| Crystal | Space group | System | Method | Result |
|---|---|---|---|---|
| Sc-Au-Sn compound ScAu$_{4}$Sn | P6/mmm, hexagonal | - | r2SCAN+SOC | N(E) within ~0.2 eV of E$_{F}$ 0.387 states/eV per atom |
| Au-Cu-In compound AuCu$_{2}$In | P4/mmm, tetragonal | - | r²SCAN | N(E) within ~0.2 eV of E$_{F}$ 0.263 states/eV per atom; mean magnitude of the group velocity on the Fermi surface 12.01 10⁵ m/s |
| BaCaAu2Ag2 | P-3m1 | at 2 GPa | MS-B86bl | N(E) within ~0.2 eV of E$_{F}$ 0.301 states/eV per atom |
| tantalum tungsten boride (TaW$_{2}$B$_{6}$) | R-3m, rhombohedral | uniaxial [11-20] strain of -1% | WC | N(E) within ~0.2 eV of E$_{F}$ 0.304 states/eV per atom |